Simulation summary

tetragonal (P42/nmc) Hf0.5Zr0.5O2 co-doped with Al on 12.5% and Ti on 6.25% of the cation sites, with compensating vacancies on 3.12% of the O sites, stress-free, one quasi-random Hf13Zr13Al4Ti2O62 cell
functional: r2SCAN+rVV10
remark: not checked against measurements; the tetragonal cell is distorted, and is tetragonal only on average
mean optical permittivity: 4.70

charge-compensated Mg-doped tetragonal HfO2 (P42/nmc) with Mg on 3.12% of cation sites and vacancies on 1.56% of O sites, clamped to the polar phase's (111) plane at +3% biaxial strain, in its own lowest orientation, one quasi-random Hf31MgO63 cell
functional: LDA
remark: not checked against measurements; the tetragonal cell is distorted, and is tetragonal only on average
mean optical permittivity: 5.01